First-principles data

compound, system, theory, remark, mean static electronic polarizability [Å³]
gaseous P(SH)2, name: bis(sulfanyl)phosphorus, ωB97M-V without VV10//ωB97X-D3(BJ), not checked against measurements, 10.8
gaseous SbH(NHMe)2, name: hydridobis(methylamido)antimony, ωB97M-V without VV10//ωB97X-D3(BJ), not checked against measurements, 12.7
gaseous InCl2(OMe), name: dichloro(methoxo)indium, ωB97M-V without VV10//ωB97X-D3(BJ), not checked against measurements, 11.8
gaseous IrCp(OH2), name: aqua(cyclopentadienyl)iridium, ωB97M-V without VV10//ωB97X-D3(BJ), not checked against measurements; a ground state's spin is unsure, 15.6
gaseous OH, name: hydroxyl radical, ωB97M-V without VV10//ωB97X-D3(BJ), not checked against measurements, 1.08
gaseous IrFCl, name: chlorofluoroiridium, ωB97M-V without VV10//ωB97X-D3(BJ), not checked against measurements, 7.59
gaseous GeI4, name: germanium tetraiodide, ωB97M-V without VV10//ωB97X-D3(BJ), not checked against measurements, 25.9
gaseous SbEt2, name: diethylantimony, ωB97M-V without VV10//ωB97X-D3(BJ), not checked against measurements, 14.4
gaseous Ti(SH)3, name: tris(sulfanyl)titanium, ωB97M-V without VV10//ωB97X-D3(BJ), not checked against measurements, 15.7
gaseous GeH(GeH3), name: (germyl)hydridogermanium, ωB97M-V without VV10//ωB97X-D3(BJ), not checked against measurements, 11.1
gaseous SiH2BrI, name: bromoiodosilane, ωB97M-V without VV10//ωB97X-D3(BJ), not checked against measurements, 12.3
gaseous AlCl2(NHMe), name: dichloro(methylamido)aluminium, ωB97M-V without VV10//ωB97X-D3(BJ), not checked against measurements, 10.7
gaseous AuBr2, name: gold dibromide, ωB97M-V without VV10//ωB97X-D3(BJ), not checked against measurements, 21.7
gaseous Si(SiH3)3, name: tris(silyl)silicon, ωB97M-V without VV10//ωB97X-D3(BJ), not checked against measurements, 19.0
gaseous SnMe3(CH2SiMe3), name: trimethyl(trimethylsilylmethyl)tin, ωB97M-V without VV10//ωB97X-D3(BJ), not checked against measurements, 22.8
gaseous ZnEt2(py), name: diethyl(pyridine)zinc, ωB97M-V without VV10//ωB97X-D3(BJ), not checked against measurements, 21.1
gaseous Hf(OtBu)2, name: bis(tert-butoxo)hafnium, ωB97M-V without VV10//ωB97X-D3(BJ), not checked against measurements, 27.1
gaseous MnO2, name: manganese dioxide, ωB97M-V without VV10//ωB97X-D3(BJ), not checked against measurements, 5.91
gaseous CrO(OH), name: hydroxooxochromium, ωB97M-V without VV10//ωB97X-D3(BJ), not checked against measurements, 6.24
gaseous BiMe2, name: dimethylbismuth, ωB97M-V without VV10//ωB97X-D3(BJ), not checked against measurements, 11.6
gaseous Ru(PhEt)(chd), "name: (1,3-cyclohexadiene)(ethylbenzene)ruthenium", ωB97M-V without VV10//ωB97X-D3(BJ), not checked against measurements, 27.7
gaseous Nb(OH)2, name: dihydroxoniobium, ωB97M-V without VV10//ωB97X-D3(BJ), not checked against measurements, 9.72
gaseous BH2(PH3), name: dihydrido(phosphine)boron, ωB97M-V without VV10//ωB97X-D3(BJ), not checked against measurements, 7.62
gaseous GeMe3(OSiH3), name: trimethyl(siloxy)germane, ωB97M-V without VV10//ωB97X-D3(BJ), not checked against measurements, 14.4